Computed values

1. CHOH adsorbed on Ru(0001) precovered with 1.3 (Cp) per nm², 1.59 nm² cell: rev-vdW-DF2 (remark: this method missed its lab check on clean surfaces; an adsorbed state may be short-lived; the clean surface's cell may differ in width) change in adsorption energy from the clean surface (positive if weaker) 0.01 eV
2. Zn(C2H5)2 adsorbed on Mo(110) already carrying 5.3 I adatoms per square nanometre, in-plane cell area 1.12 nm²: r²SCAN+rVV10//rev-vdW-DF2 (remark: the same calculation in rev-vdW-DF2 missed its lab check on clean surfaces; an adsorbed state may be short-lived; it may split as it lands) change in adsorption energy from the clean surface (positive if weaker) 0.83 eV